| Compound | Symmetry | Functional | Result |
|---|---|---|---|
| Cl₈Hg₂PdTl₂ | C2/m, #12 | r2SCAN+rVV10 | C44 6.2 GPa; C55 11.1 GPa; C66 8.7 GPa; C15 5.5 GPa; C25 1.8 GPa; C35 -1.1 GPa |
| MnO₁₂V₄ | C2, #5 | r2SCAN+U | C44 26.7 GPa; C55 24.4 GPa; C66 41.7 GPa; C15 -6.6 GPa; C25 3.7 GPa; C35 -0.8 GPa |
| Mn₂Ni₃Pt₂ | C2/m, #12 | DFT (r2SCAN) | C44 116 GPa; C55 73.3 GPa; C66 108 GPa; C15 -22.2 GPa; C25 0.2 GPa; C35 33.1 GPa |
| C₇H₇KO₆S | P1̄, #2 | r2SCAN+rVV10 | C44 3.7 GPa; C55 8.0 GPa; C66 10.7 GPa; C14 -0.3 GPa; C15 -4.2 GPa; C16 -0.5 GPa |
| MgPd₆Sb₂ | C2/m, #12 | DFT (r2SCAN) | C44 47.5 GPa; C55 29.0 GPa; C66 42.8 GPa; C15 20.2 GPa; C25 12.1 GPa; C35 -14.8 GPa |
| Sb3AsTe3 | R-3m | r2SCAN+rVV10 | C11 86.1 GPa; C12 24.9 GPa; C13 22.8 GPa; C33 38.1 GPa; C44 24.0 GPa; C14 -12.7 GPa |
| ordered MgSnAs₁.₅P₀.₅ | C2, #5 | r2SCAN+rVV10 | C44 33.4 GPa; C55 22.5 GPa; C66 35.8 GPa; C15 -10.5 GPa; C25 1.0 GPa; C35 9.8 GPa |
| BLa₃O₃S₃ | P1̄, #2 | DFT (r2SCAN) | C45 3.0 GPa; C46 1.2 GPa; C56 -2.9 GPa |